Within PET-OMAD-S (machine-learned potential), Zr4Ga2BC [P2/m] is found to have an energy relative to the composition-weighted average of Zr2GaC and Zr2GaB in their R-3m forms of 1.039 meV/atom.